First-principles data

monoclinic CdH₂O₄Pt in C2/c, (100) face / r²SCAN+rVV10 / ionisation energy 5.11 eV
triclinic Ca₂O₁₆RbTh₂Ti₄V in P-1 / r2SCAN / net spin moment 0.00 μ_B/atom
cubic F₆TaTl in Ia-3 / r2SCAN / shear modulus G 5 GPa / Young's modulus 14 GPa
tetragonal AuIn₈Rb₃ in I-4m2 / r²SCAN+rVV10 / weighted surface energy of the Wulff shape 0.48 J m-2 / Wulff shape flatness 1 / elongation of the equilibrium crystal habit 1.19 / particle sphericity from the Wulff construction 0.93 / nanoparticle formation energy (size 5 nm) -0.121 eV/atom
tetragonal N₂TeZr₂ in I4/mmm / r²SCAN+rVV10 / bulk modulus K 107 GPa
SiN in P63/mmc / r2SCAN / average volume per atom 12.0 A^3/atom
monoclinic Hf₁₃Li₅N₁₆ in P2/m / r2SCAN / crystal density 11.44 g cm⁻³ / energy above the lowest-energy combination of other phases 13 meV atom⁻¹ / cohesive energy 6.65 eV/atom / DOS at EF 0.09 per eV per atom
orthorhombic Li₅P₃Ti in Imm2, (010) face / r2SCAN / surface energy σ 0.49 J m-2